Computed values

We ran r²SCAN+rVV10 on C8H16LiNO in P-1 and found that its electron band mass is 2.20 m_e.

When Li(N2H4)(BH4) in #9 is calculated with r²SCAN+rVV10, the ΔH_f is -0.28 eV atom⁻¹.